| crystal | symmetry | case | theory | remark | configurational energy relative to the ordered P2/m structure containing 46% unlike pairs [meV per atom] |
|---|---|---|---|---|---|
| Sr4As2ClBr | Imma | - | HSEsol | doubtful: it includes the strain energy of another functional's geometry | 44.05 |
| Y4SnPTe2 | Imma | C2/m order with 62% unlike pairs | HSEsol | doubtful: it includes the strain energy of another functional's geometry | 73.99 |